Ba3Mo2O9 (barium molybdenum oxide) (R-3c, No. 167), temperature: 900, bands: hse06, carriers: electrons, doping: 19
functional: strained cells' levels (r2SCAN, without spin-orbit coupling)
electrons' deformation potential: 1.2 eV

Na2ZnPtO4 (sodium zinc platinum oxide) (P2/m, No. 10)
functional: derived from AMSET without the carriers' screening of phonons (r2SCAN's bands fitted to HSE06's, with spin-orbit coupling), and from the phonons' Boltzmann equation (r2SCAN)
peak figure of merit with holes at 600 K for the lattice scaled from 300 K: 0.051

Cd2Zn2Te3Se (C2), temperature: 300
functional: Boltzmann equation in the hybrid HSE06
mean lattice thermal conductivity at 300 K by the Boltzmann equation in HSE06: 5.39 W/(m K)
lattice thermal conductivity in its worst direction at 300 K by the Boltzmann equation in HSE06: 5.23 W/(m K)
ratio of the best direction's lattice thermal conductivity to the worst's at 300 K by the Boltzmann equation in HSE06: 1.07
mean width of the phonons, as a share of their frequency, at 300 K by the Boltzmann equation in HSE06: 1.32 %
share of the lattice thermal conductivity that is tunnelling between modes at 300 K by the Boltzmann equation in HSE06: 1.45 %

AgZnGaTe3 (silver zinc gallium telluride) (Cm, No. 8)
functional: HISS
calculated band gap by HISS: 1.22 eV
calculated excess of the least direct gap over the band gap by HISS: 0.00 eV

K3 O4 Sb1 (P2/c, No. 13), (10-1) surface plane
functional: r2SCAN+rVV10
ionization energy: 4.2 eV

N1 O1 Ti3 (R3c, No. 161)
functional: r²SCAN
spread of the superconducting gap over the Fermi surface in r2SCAN, with any correction for spin-orbit coupling: 15 %
London penetration depth without defects in r2SCAN, with any correction for spin-orbit coupling: 82 nm
coherence length without defects in r2SCAN, with any correction for spin-orbit coupling: 28 nm
product of λ and the phonons' mean square energy in r2SCAN, with any correction for spin-orbit coupling: 957 meV²
logarithmic mean energy of the phonons that couple: 31.6 meV

Lu3PtAl3Ge2 (P-62m)
functional: r²SCAN
volume: 19 Å³/atom

As1 Se1 Zr2 (R3m, No. 160), (01-12) surface plane
functional: r²SCAN
surface energy: 0.8 J/m2

intermetallic Er3Ni2Ga4 (P-6, No. 174)
functional: r²SCAN
volume: 18 Å³/atom

HfZrN2 (hafnium zirconium nitride) (P4/mmm, No. 123)
functional: phonons alone in r2SCAN, at 300 K
mean free path of electrons at 300 K in r2SCAN: 4.6 nm

spinel MgRh2O4, temperature: 300, mass of: Rh, mass: 24.3
functional: Boltzmann equation in r2SCAN, with Rh's mass set to 24.3
mean lattice thermal conductivity at 300 K by the Boltzmann equation in r2SCAN, with one element's mass changed: 54.61 W/(m K)
lattice thermal conductivity in its best direction at 300 K by the Boltzmann equation in r2SCAN, with one element's mass changed: 54.61 W/(m K)
lattice thermal conductivity in its worst direction at 300 K by the Boltzmann equation in r2SCAN, with one element's mass changed: 54.61 W/(m K)
ratio of the best direction's lattice thermal conductivity to the worst's at 300 K by the Boltzmann equation in r2SCAN, with one element's mass changed: 1.00
mean lattice thermal conductivity with one isotope of each element at 300 K by the Boltzmann equation in r2SCAN, with one element's mass changed: 55.61 W/(m K)
mean width of the phonons, as a share of their frequency, at 300 K by the Boltzmann equation in r2SCAN, with one element's mass changed: 0.47 %

Ca3ZnO4 (calcium zinc oxide) (P4/mmm, No. 123)
functional: r²SCAN
volume: 13 Å³/atom

Hf1 O6 Pr1 Sb1 (P312, No. 149), (0001) surface plane
functional: r²SCAN
surface energy: 1.2 J/m2

Ba2HfO4 (barium hafnium oxide) (I4/mmm, No. 139), gap: HSE06, wavelength: 589, thickness: 500
functional: an independent-particle absorption spectrum (r2SCAN, shifted to HSE06's gap)
calculated height of the onset of absorption above the band gap: 0.41 eV
refractive index at 589 nm: 2.00
birefringence at 589 nm: 0.041

BaSrZr2O6 (barium strontium zirconium oxide) (I4mm, No. 107)
functional: HSE
calculated band gap: 4.8 eV

intermetallic TiW7 (Im-3m, No. 229)
functional: the Boltzmann equation for a metal (r2SCAN, scaled by Ziman's formula, with PBEsol's spin-orbit correction)
phonon-limited resistivity at 77 K by Ziman's formula in r2SCAN, with any correction for spin-orbit coupling: 0.85 μΩ cm

intermetallic IrZn (P-6m2, No. 187)
functional: r²SCAN
net magnetic moment: 0.0 μB/atom

Y3InN2 (yttrium indium nitride) (P6_3/mmc, No. 194)
functional: r²SCAN
formation energy: -1.5 eV/atom

B2 Cu2 S3 Se1 (C2, No. 5)
functional: HSE
calculated band gap: 2.5 eV

TiO (P-62m)
functional: r2SCAN+DMFT at 600 K with no U on the anions
weight of the conductivity under 0.5 eV by DMFT, as a share of the bands': 82 %
daylight transmittance of a metal's 10 nm film by DMFT: 19 %
solar absorptance of a flat surface by DMFT: 44.8 %
absorption coefficient at 5000 nm by DMFT: 11.0 per μm
reflectance at 5000 nm by DMFT: 69 %
paramagnet's gap in DMFT's optics: 0.0 eV

Ca3Ga2P4 (C2/c)
functional: r²SCAN
density: 3.18 g/cm³
energy above competing phases: -2 meV/atom
cohesive energy: 3.89 eV/atom
measured: density = 3.174 g/cm³ (monoclinic, single crystal, 200 K, X-ray density)

sphalerite-type CdSe
functional: strained cells' levels (r2SCAN, without spin-orbit coupling)
electrons' deformation potential: 4.1 eV

Si1 Sn2 Te6 (C2/c, No. 15)
functional: phonons at Γ and the response to a field (r2SCAN+rVV10)
static permittivity, as AMSET was given it: 14.5
polar phonon's effective energy: 11 meV

SrCd2ZnSe4 (strontium cadmium zinc selenide) (I-4, No. 82)
functional: r2SCAN+rVV10
bulk modulus: 49 GPa